Simulation summary

the aqueous cleavage of the Si-H bond of SiH3-H by OH⁻, 3 further explicit waters, etchant at 1 mol/L, associative path / ωB97M-V/C-PCM//B3LYP-D4 (remark: this method missed its lab check) / Gibbs free energy barrier at 25 °C (largest rise from the reactants or any preceding minimum) 63.8 kJ mol⁻¹ / log10(k_Eyring/s⁻¹) per bond at 25 °C with 1 mol/L etchant 1.6